First-principles data

PBE predicts that ordered KTa$_{0.5}$Nb$_{0.5}$O$_3$ [No. 225] (remark: doubtful: it includes the strain energy of another functional's geometry) has an energy relative to the Pm structure of 4.28 meV/atom.

PBEsol gives ordered Si$_{0.5}$Ge$_{0.5}$ [No. 194] (remark: doubtful: it includes the strain energy of another functional's geometry) an energy relative to the Pm structure of 251.8 meV/atom.

vdW-DF-cx gives ordered In$_{0.75}$Ga$_{0.25}$N [No. 156] (remark: doubtful: it includes the strain energy of another functional's geometry) an energy relative to the Pm structure of 18.01 meV/atom.

LDA gives ordered CdSe$_{0.25}$Te$_{0.75}$ [No. 25] (remark: doubtful: it includes the strain energy of another functional's geometry) an energy relative to the Pm structure of -6.09 meV/atom.